DFT results

[r2SCAN] triclinic Ga6Al2P7Sb (P1), Zn incorporated on the Al sublattice (ZnAl) (next to 2 P and 2 Sb), 1 out of 4 (remark: doubtful): energy of substitution = 0.59 eV
[PBEsol] monoclinic ordered W5Ge0.5Si2.5 (C2), Ga incorporated on the Si sublattice (GaSi) (next to 2 Ge and 8 W), 1 out of 10: N(E) within ~0.4 eV of EF = 0.543 states/eV per atom